Task: estimate the r2SCAN meta-GGA result for Ga₂AlBN₂As₂ (No. 6) (1:1 superlattice) (remark: doubtful: it includes the strain energy of another functional's geometry).
Answer: energy of formation -0.28 eV/atom

Q: What does MACE-MPA-0 (machine-learned potential) give for Ti₂TaNbRu₄ (No. 123) (1:1 superlattice)?
A: The energy of formation is -0.53 eV/atom.

Task: estimate the DFT (PBE) result for MgScAu₆ (No. 164) (2:2 superlattice).
Answer: energy of formation -0.49 eV/atom

Q: What does DFT (PBE) give for CaLaBi (No. 35) (2:2 superlattice) (remark: doubtful: it includes the strain energy of another functional's geometry)?
A: The energy of formation is -0.70 eV/atom.